Compound; Symmetry; Case; Functional; Remark; Result
tetragonal cadmium zinc oxide CdZn4O5; #119; lattice parameters set to MgZn4O5 values; r2SCAN meta-GGA; -; "mean nearest-neighbor separation 1.956 Å; average nearest-neighbor distance at the 4-coordinate Cd site 2.146 Å"
ZnGa2S4 (zinc thiogallate); -; freestanding sheet; DFT (PBEsol); doubtful; "mean nearest-neighbor separation 2.275 Å; height difference Δz between the highest and lowest atoms 8.969 Å"
tetragonal barium titanium oxide; -; +1% strain along [001], no Poisson relaxation; DFT (PBEsol); -; "mean nearest-neighbor separation 2.087 Å; d_min(Ba–first shell) 2.793 Å; longest Ba–neighbour distance in the first coordination sphere 2.921 Å"
tetragonal TlPO3 (thallium metaphosphate); #114; +1% strain along [001], no Poisson relaxation; DFT (PBEsol); -; "mean nearest-neighbor separation 1.774 Å; d_min(P–first shell) 1.498 Å; longest P–neighbour distance in the first coordination sphere 1.625 Å"
TiO2; P42/nmc; on the lattice of HfO2; DFT (PBEsol); -; "mean nearest-neighbor separation 1.944 Å; average nearest-neighbor distance at the 4-coordinate Ti site 1.944 Å"
tetragonal zirconium cobalt hydride ZrCo2H4; #88; lattice parameters set to ZrV2H4 values; DFT (PBE); -; "mean nearest-neighbor separation 1.755 Å; average nearest-neighbor distance at the 4-coordinate Co site 1.723 Å"
monoclinic yttrium scandium tantalum oxide YScTa2O8; #5; applied [100]–[010] shear of +6.75%; DFT-LDA; -; "mean nearest-neighbor separation 1.943 Å; d_min(O–first shell) 1.857 Å; longest O–neighbour distance in the first coordination sphere 1.959 Å"
Sc2In2GaN5; Cm; +4.5% shear strain between [100] and [010]; r2SCAN meta-GGA; -; "mean nearest-neighbor separation 2.166 Å; d_min(Sc–first shell) 2.179 Å; longest Sc–neighbour distance in the first coordination sphere 2.340 Å"
orthorhombic cobalt tungsten phosphide CoWP; #62; biaxially strained by +3% in the (001) plane, cell otherwise fixed; DFT (PBE); -; "mean nearest-neighbor separation 2.277 Å; d_min(W–first shell) 2.388 Å; longest W–neighbour distance in the first coordination sphere 3.192 Å"
orthorhombic tantalum niobium phosphide TaNbP2; #25; +2% strain along [010], no Poisson relaxation; DFT (PBEsol); -; "mean nearest-neighbor separation 2.528 Å; d_min(Nb–first shell) 2.525 Å; longest Nb–neighbour distance in the first coordination sphere 2.543 Å"
tetragonal WSbO4; #88; lattice parameters set to WBiO4 values; DFT (PBEsol); -; "mean nearest-neighbor separation 1.947 Å; average nearest-neighbor distance at the 8-coordinate Sb site 2.462 Å"
cubic KLaHfBiO6; #216; lattice parameters set to KLaHfFeO6 values; DFT (PBEsol); -; "mean nearest-neighbor separation 2.082 Å; average nearest-neighbor distance at the 6-coordinate Bi site 1.993 Å"
orthorhombic cadmium tin oxide CdSn2O5; #63; lattice parameters set to ZnSn2O5 values; DFT (PBE); -; "mean nearest-neighbor separation 2.037 Å; average nearest-neighbor distance at the 6-coordinate Cd site 2.262 Å"
BaCaRu2O6; I-42m; on the lattice of SrCaRu2O6; r2SCAN meta-GGA; -; "mean nearest-neighbor separation 2.086 Å; average nearest-neighbor distance at the 8-coordinate Ba site 2.684 Å"
trigonal Re2SSe3; #156; lattice parameters set to W2SSe3 values; PBE+D3(BJ); -; "mean nearest-neighbor separation 2.481 Å; average nearest-neighbor distance at the 6-coordinate Re site 2.501 Å"
VSnSe4; P-3m1; +1.2% shear strain between [1-100] and [0001]; PBE+D3(BJ); -; "mean nearest-neighbor separation 2.612 Å; d_min(Se–first shell) 2.544 Å; longest Se–neighbour distance in the first coordination sphere 2.687 Å"
monoclinic aluminum gallium oxide AlGa3O6; #8; biaxially strained by +1.5% in the (001) plane, cell otherwise fixed; DFT (PBEsol); -; "mean nearest-neighbor separation 1.871 Å; d_min(O–first shell) 1.843 Å; longest O–neighbour distance in the first coordination sphere 2.096 Å"
orthorhombic Hf2GeTiO8; #21; lattice parameters set to Hf2ZrTiO8 values; DFT (PBEsol); -; "mean nearest-neighbor separation 1.989 Å; average nearest-neighbor distance at the 6-coordinate Ge site 1.977 Å"
CoRhNiAl3; P3m1; on the lattice of IrRhNiAl3; DFT (PBEsol); -; "mean nearest-neighbor separation 2.526 Å; average nearest-neighbor distance at the 14-coordinate Co site 2.723 Å"
orthorhombic MnFeCo2Ni4 intermetallic; #25; applied [010]–[001] shear of +1.5%; DFT (PBEsol); -; "mean nearest-neighbor separation 2.440 Å; d_min(Mn–first shell) 2.454 Å; longest Mn–neighbour distance in the first coordination sphere 2.513 Å"
cubic magnesium cadmium oxide Mg3CdO4; #221; lattice parameters set to Mg3NiO4 values; r2SCAN meta-GGA; -; "mean nearest-neighbor separation 2.091 Å; average nearest-neighbor distance at the 6-coordinate Cd site 2.091 Å"
monoclinic Pt3NiGe2Si2; #6; +2.4% strain along [001], no Poisson relaxation; DFT (PBEsol); -; "mean nearest-neighbor separation 2.413 Å; d_min(Si–first shell) 2.357 Å; longest Si–neighbour distance in the first coordination sphere 2.863 Å"
PbMg3Se2Te2; Pm; on the lattice of PbCd3Se2Te2; DFT (PBE); -; "mean nearest-neighbor separation 2.752 Å; average nearest-neighbor distance at the 4-coordinate Mg site 2.778 Å"
trigonal ZnSiN2 (zinc silicon nitride); #156; +1% strain along [0001], no Poisson relaxation; DFT (PBEsol); -; "mean nearest-neighbor separation 1.785 Å; d_min(Si–first shell) 1.658 Å; longest Si–neighbour distance in the first coordination sphere 1.658 Å"